| Formula | Method | Remark | Result |
|---|---|---|---|
| Mo3Os deposited on H-terminated diamond (100) | r2SCAN with HSE06 band edges | this method failed its lab check | electron barrier 4.66 eV; hole barrier 0.64 eV |
| Rh2Si deposited on AlGaAs2 (001) | r2SCAN with HSE06 band edges | this method failed a lab check: a barrier's change between two contacts on one III–V crystal; this method failed a lab check: a barrier's change between two nitrides or other such compounds on Si or Ge | electron barrier 0.75 eV; hole barrier 0.99 eV |
| hexagonal YB2 (11-20)/trigonal Se (10-10) contact | r2SCAN+rVV10 with HSE06 band edges | this method failed a lab check: a barrier's change between two metals on one substrate | electron barrier 0.89 eV; hole barrier 0.69 eV |
| orthorhombic HfSi (001)/tetragonal NbO2 (101) contact | r2SCAN+rVV10 with HSE06 band edges | this method failed a lab check: a barrier's change between two metals on one substrate | electron barrier 0.30 eV; hole barrier 1.22 eV |
| tetragonal NbTe4 (100)/cubic ErAuSn (110) contact | r2SCAN+rVV10 with HSE06 band edges | this method failed a lab check: a barrier's change between two metals on one substrate; 4f levels left out | electron barrier 0.15 eV; hole barrier -0.13 eV |
| Cd (0001)/4H-structured SiC (11−20) | r2SCAN+rVV10 with HSE06 band edges | - | electron barrier 1.48 eV |
| WSi2 deposited on Si (110), with segregated Ag | r2SCAN with HSE06 band edges | this method failed its lab check | electron barrier 0.57 eV; hole barrier 0.55 eV |
| Ta2Ni deposited on O-terminated diamond (111) | r2SCAN with HSE06 band edges | this method failed its lab check | electron barrier 3.28 eV; hole barrier 2.01 eV |